Simulation summary

Crystal  Symmetry  Case  Theory  Plasma energy of the free electrons [eV]
orthorhombic CuC₅O₂N₂H₃Br  Pmc2₁  -  r²SCAN, from the optical spectrum  1.45
orthorhombic MnNd₂Te₇  Cmcm  wavelength: 633, thickness: 10  r²SCAN+rVV10, from the optical spectrum  5.24
hexagonal Al₃La₄  P6/mmm  -  r²SCAN, from the optical spectrum  3.20
tetragonal Bi₄Ba₃KO₁₂  P4̄2m  -  r²SCAN+rVV10, from the optical spectrum  3.90
cubic In₁₃Ni₄Th₃  Pm3̄n  -  r²SCAN, from the optical spectrum  2.26
rhombohedral Th₃Ca₂P₄  R3̄m  -  r²SCAN, from the optical spectrum  3.22
Cu2GeTe3  Pm  -  r²SCAN+rVV10, from the optical spectrum  3.47
cubic SnPdNa₂  F4̄3m  -  r²SCAN+rVV10, from the optical spectrum  5.99
rhombohedral Ti₇Si₄N₁₃  R3̄m  -  r²SCAN, from the optical spectrum  3.28
cubic Ga₃Hg₂  I4̄3d  -  r²SCAN, from the optical spectrum  4.26
tetragonal CdPd₅S  P4/mmm  -  r²SCAN, from the optical spectrum  3.19
tetragonal Nb₃TiAg₈Sr₃O₁₃  P4/nmm  -  r²SCAN+rVV10, from the optical spectrum  3.89